crystal & space group & case & measured & functional & remark & result \\
\hline
Li$_6$B$_2$H & #187 & - & - & r2SCAN & - & cell volume per atom 14.1 A^3/atom \\
SbI$_3$ (antimony(III) iodide) & #12 & - & SbI3 (R-3): band gap 2.3 eV & HSE06 & - & calculated E$_g$ 2.22 eV \\
MnNiGaGe$_2$ & #129 & - & - & r2SCAN & - & E$_f$ -0.11 eV/atom \\
Mg2TiSiO6 & R3 & - & - & r2SCAN & - & high-frequency dielectric constant ε$_∞$ 3.79; min ω$_{opt}$(Γ) 244 1/cm; maximum phonon frequency ω$_{max}$ at Γ (with NAC) 856 1/cm \\
Rb$_3$BaSbTe & #187 & - & - & r2SCAN+rVV10 & - & decomposition energy ΔE$_d$ (compound minus competing phases) 30 meV per atom \\
LaNi$_5$Sb$_3$ & #62 & - & - & r2SCAN & - & cell volume per atom 16.9 A^3/atom \\
KIn(CO$_3$)$_2$ & #148 & - & - & HSE06 & - & calculated E$_g$ 5.39 eV \\
RaPdO2 & Cmcm & temperature: 300 & - & r2SCAN & - & four-phonon scattering rate of heat-carrying phonons normalized to their total rate at 300 K (Boltzmann equation, r2SCAN functional) 6 %; phonon mean free path at 50% cumulative lattice thermal conductivity at 300 K (BTE, r2SCAN) 16.2 nm \\
TiNb$_2$Ge$_2$ & #127 & - & - & a learned potential, quasi-harmonic to first order, on a structure that the potential relaxed and DFT didn't & - & thermal expansion coefficient along the c axis at 300 K from a machine-learned potential 7.0 ppm/°C \\
LaBi3O4S2 & Pm & - & - & PBEsol & - & cell volume per atom 17.9 A^3/atom \\
RbCu4PoS2 & R-3m & - & - & r2SCAN & - & magnetization M 0.00 μB per atom \\
CaAgBi & Pnnm & - & - & r2SCAN & - & E$_f$ -0.62 eV/atom \\
KCdSb & #62 & - & - & r2SCAN+rVV10 & - & hole effective mass in the heaviest direction 0.74 m_e; energy separation between the highest and second-highest valence bands at the VBM k-point 0.03 eV; minimum CB to CB+1 separation ΔE$_{min}$ around the CBM 0.19 eV; closest approach in energy of the top valence band to the next lower band around the VBM 0.00 eV; average effective mass of the heavier carrier 0.68 m_e; contrast in directionality between electrons and holes 2.6 \\
ordered Na$_{0.625}$Li$_{0.375}$NbO$_3$ & #146 & - & - & r2SCAN, of the electrons alone, at long wavelengths & - & n 2.182 \\
GdCo$_4$B$_4$ & #137 & - & - & r2SCAN & - & density 8.29 g/cc; decomposition energy ΔE$_d$ (compound minus competing phases) 21 meV per atom; atomisation energy per atom 5.69 eV/atom; DOS at the Fermi level 0.29 per eV per atom \\
Tl2MoO4 & C2 & - & - & HSE06 & - & calculated direct band gap 4.30 eV \\
AlO(OH) (aluminium oxide hydroxide) & #160 & - & AlO(OH) (phase not stated): density 3.03 g/cm³ & r2SCAN+rVV10 & - & density 3.19 g/cc; atomisation energy per atom 5.47 eV/atom \\
LiMgH$_3$ & #146 & - & - & r2SCAN & without LO-TO splitting & highest phonon wavenumber at q = 0 (without LO–TO splitting) 1493 1/cm \\
rhombohedral moly disulfide & - & - & - & r2SCAN+D4 & - & calculated Kane parameter E$_p$ for the transition across the lowest direct bandgap 2.75 eV; calculated energy of the absorption threshold above the fundamental gap 0.75 eV \\
Li$_2$NiMnO$_4$ & #119 & - & - & r2SCAN+U & - & E$_f$ -1.87 eV/atom \\
Tl2HgHfSe4 & C2/c & - & - & r2SCAN, averaged at 300 K & - & average effective mass of holes 0.31 m_e \\
IrSbTe & #198 & - & - & HSE06 & - & calculated direct band gap 1.61 eV; calculated fundamental gap including spin–orbit effects 1.19 eV \\
Sn$_2$TeI$_2$ & #166 & - & - & r2SCAN, of the electrons alone, at long wavelengths & - & birefringence 0.917; n 3.390 \\
Nb2PTe2 & R-3m & - & - & r2SCAN+rVV10 & - & E$_f$ -0.74 eV/atom \\